Calculated properties

When the (010) Cu$_{2}$CdSnSeS$_{3}$ surface (#8) is calculated with r2SCAN+rVV10 (remark: on (010), S next to Cd and Cu, H to S), the energy of H2S's fragments side by side in the try's functional is -1.39 eV.

When HfTi$_{2}$Tc (#71) is calculated with r2SCAN, the formation energy is -0.33 eV/atom.

We ran r2SCAN on the (111) TiCo$_{4}$Be$_{3}$ surface (#123) (ISPIN = 1) and found that its work function is 4.55 eV.

We ran r2SCAN on CdSiN$_{2}$ (#33) and found that its volume is 11.8 Å³/atom.

When Ag$_{2}$ZnSiS$_{4}$ (#82) is calculated with the study of doping limits (r2SCAN, against HSE06's band edges), the n-type doping limit below the conduction-band bottom is 1.19 eV, the p-type doping limit above the valence-band top is 0.24 eV and the lower doping limit is 0.24 eV.

When C$_{6}$Te$_{2}$F$_{12}$ (#14) is calculated with r2SCAN, the volume is 15.0 Å³/atom.

We ran r2SCAN on the (10-11) BaNi$_{2}$Al$_{3}$ surface (#191) (ISPIN = 1) (remark: perhaps lowered by a distortion) and found that its surface energy is 0.66 J/m2.

We ran r2SCANh on Zn$_{16}$Hf$_{7}$ZrO$_{32}$ (#12) and found that its calculated band gap is 4.27 eV.

When a neutral Ti vacancy in HfTiO4 (P-1) is calculated with r2SCAN, the change of the net moment by a vacancy is 0.00 μB.

We ran r2SCAN on NaCl-type LaP and found that its net magnetic moment is 0.00 μB/atom.

We ran the study of adsorption in HSE06 (starting from r2SCAN's structures) on the (0001) KZnAs surface (#194) (remark: at this coverage) and found that its adsorption energy of H by HSE06 is 0.89 eV.

We ran r2SCAN+rVV10, with faces that a learned potential relaxed and DFT didn't on ZrVW (#74) and found that its formation energy of a 5 nm particle, from slabs that a learned potential relaxed and DFT didn't is 0.327 eV per atom.